Calculated properties

According to LAK on r2SCAN geometries, an O atom (bonded to 2 In and 1 Ga; 1.81 Å from the defect) at interstitial H (charge +1; as a hydroxyl; nearest metals Ga at 2.4 Å, Ga at 2.6 Å, Zn at 2.7 Å, Zn at 2.9 Å and In at 3.2 Å) in low-density amorphous InGaZnO4 (4.75 g/cm³) (remark: such values missed their lab check; a learned potential made the glass; the sign means little, as η is near 1) has a quadrupole coupling C_Q of ¹⁷O of 2.41 MHz.